monoclinic Au4 Pd1 (C2/m, No. 12)
functional: EAM (force field)
isotropic shear modulus μ (Hill approximation): 31.80 GPa
Hill-averaged Young's modulus: 89.86 GPa

monoclinic P1 S3 Zn1 (C2/m, No. 12)
functional: PBE+D3(BJ)
V/N: 19.3 A^3/atom

Cd3SSe2 (Cm)
functional: PET-MAD-S 1.6 (machine-learned potential)
V/N: 27.6 A^3/atom

rhombohedral ordered Al₁.₅Ga₀.₅O₃ (R3, No. 146), mercury dopant on a gallium site (Hg_{Ga}), 1 in 4
functional: DFT-PBE
cell parameter a: 4.923 angstrom
lattice parameter c: 13.34 angstrom
mean distance between the dopant and its 6 nearest neighbours: 2.254 angstrom
volume change per atom: 2.861 %